{"formula": "In-Ga-O in the amorphous phase (In:Ga at. ratio 1:2)", "case": "O atom (bonded to 1 In and 3 Ga; to 1 In and 2 Ga without the defect; 2.50 Å from the defect) at an O vacancy holding one H (charge +1; as H on metal; the missing O was bonded to 3 Ga; nearest metals Ga at 1.7 Å, Ga at 1.9 Å, Ga at 2.2 Å, In at 3.2 Å and Ga at 3.7 Å)", "xc": "LAK on r2SCAN geometries", "remark": "such values missed their lab check; a learned potential made the glass; includes a lasting rearrangement of the glass", "oxygen-17 quadrupolar coupling C_Q [MHz]": 1.91}
{"formula": "regular Hf-O bond near the interface of an amorphous HfO2 film on monolayer WSe2", "case": "2.4 Å into the amorphous HfO2 from interface 1, total charge 0, reaction: Hf-O + HF → Hf-F + H-O", "xc": "r2SCAN+rVV10", "remark": "one path at one site in one model; not checked against measurements", "barrier for the forward reaction [eV]": 1.07, "activation energy for the reverse reaction, Ea,r [eV]": 1.41, "ΔE = E_final − E_initial [eV]": -0.35}
{"formula": "anatase TiO2", "sg": "I41/amd", "case": "Cr on Ti's site, net spin 1 μB at charge +1 and 2 μB at charge 0", "xc": "DFT-HSE06", "offset ΔQ of the potential energy curve minima for charge states +1 and 0 [amu^½ Å]": 2.75, "largest atomic displacement between the +1 and 0 charge states [Å]": 0.25}
{"formula": "CH2CH* → CH2* + CH* on Ir(100)", "xc": "rev-vdW-DF2", "remark": "not checked against measurements", "ΔrE for separately adsorbed species [eV]": -0.42}
{"formula": "amorphous HfO2 with 6.7 OH/nm²", "case": "band of the O-H stretch of hydrogen-bonded OH bonded to two Hf (one mode per cell) at the reacting site after the step O-H* + SiMe3(NMe2) → O-SiMe3* + HNMe2, cell covering 1.2 square nanometres", "xc": "r2SCAN+rVV10", "remark": "such values missed their lab check in r2SCAN+rVV10; one small patch, and a learned potential made the glass; the product may have lower forms; rough for a hydrogen-bonded group", "0→1 transition wavenumber (Morse oscillator estimate) [cm^-1]": 3221}
{"formula": "N2_i molecule in a-In-Ga-Zn-O at an In:Ga:Zn atomic ratio of 2:3:1", "case": "mean over sites beside voids", "xc": "DFT-r2SCAN", "remark": "a learned potential made the glass; not checked against measurements; a lower hop is often missed; one hop doesn't show how mobile it is", "lowest Em (single N2 hop, q = 0) [eV]": 2.06}
{"formula": "monolayer AlS (GaSe type) on monolayer PtS2, antiparallel-stacked, AbC BaaB", "case": "stacking sequence read from the bottom up, capital letters denote anions, lattice-matched by strain", "xc": "HSE06 on r2SCAN+rVV10 geometries", "remark": "not checked against measurements", "valence band edge Ev relative to the upper vacuum level (at fractional position 0.27 along the line from Γ to K) [eV]": -6.550, "layer 1 contribution to the VBM (layers counted from the bottom) [%]": 45, "layer 2 contribution to the VBM (layers counted from the bottom) [%]": 55, "conduction band edge position Ec relative to the upper vacuum level, at 0.46 of the way from the zone center to M [eV]": -4.275, "contribution of layer 1 from the bottom to the conduction band minimum [%]": 98, "contribution of layer 2 from the bottom to the conduction band minimum [%]": 2}
{"formula": "orthorhombic antimony selenide", "case": "Ag at an interstitial site, atoms exchanged with reservoirs of the pure elements", "xc": "r2SCAN+rVV10 with HSE06 band edges", "remark": "a lower state may be missing; not checked against measurements", "E_form (EF at midgap) [eV]": 0.53, "most stable charge state with the Fermi level at midgap [e]": 1}